Computed values

formula, space group, system, lab value, theory, result
trigonal Pb₂Ag₅O₆, P-31m, "indium-on-lead substitution (In_Pb), doped with 25% indium", -, GGA-PBEsol, DOS near E_F (about ±0.4 eV) 0.077 states/eV per atom
B2 FeCo, -, -, ordered moment 2.9 μB (for Fe), GGA-PBE, DOS near E_F (about ±0.4 eV) 0.641 states/eV per atom; degree of spin polarisation around E_F -52.71 %; highest spin magnetic moment among all atomic sites 2.836 Bohr magnetons
hexagonal TaC, P6₃mc, -, -, revTPSS, DOS near E_F (about ±0.4 eV) 0.357 states/eV per atom
tetragonal Al₃AuLa, I4mm, "silicon-on-aluminum substitution (Si_Al) (4-fold site), 1 of 15 replaced", -, revPBE, DOS near E_F (about ±0.4 eV) 0.269 states/eV per atom